Simulation summary

Vanadium (V, which isn't a vacancy) on Nb's site in B-Nb2O5 (C2/c) was studied in r2SCAN meta-GGA, where its nearest-neighbour distance dNN of V (neighbour: O), charge -1 equals 1.67 Å, its distance of the V atom from the lattice site, charge -1 equals 0.11 Å, its nearest-neighbour distance dNN of V (neighbour: O), charge -2 equals 1.83 Å, its distance of the V atom from the lattice site, charge -2 equals 0.13 Å, its nearest-neighbour distance dNN of V (neighbour: O), charge -3 equals 1.91 Å and its distance of the V atom from the lattice site, charge -3 equals 0.16 Å.
Within r2SCAN meta-GGA, vanadium at the Ce position in ceria (CeO2) (Fm-3m) is found to have a nearest-neighbour distance dNN of V (neighbour: O), charge +2 of 1.76 Å, a distance of the V atom from the lattice site, charge +2 of 0.04 Å, a nearest-neighbour distance dNN of V (neighbour: O), charge +1 of 1.76 Å, a distance of the V atom from the lattice site, charge +1 of 0.00 Å, a nearest-neighbour distance dNN of V (neighbour: O), charge -1 of 2.08 Å and a distance of the V atom from the lattice site, charge -1 of 0.26 Å.
Vanadium at the Al position in magnesium aluminate spinel (Fd-3m) was studied in HSE06 hybrid DFT, where its nearest-neighbour distance dNN of V (neighbour: O), charge +2 equals 1.86 Å, its distance of the V atom from the lattice site, charge +2 equals 0.00 Å, its nearest-neighbour distance dNN of V (neighbour: O), charge +1 equals 1.90 Å, its distance of the V atom from the lattice site, charge +1 equals 0.00 Å, its nearest-neighbour distance dNN of V (neighbour: O), charge 0 equals 1.99 Å and its distance of the V atom from the lattice site, charge 0 equals 0.00 Å.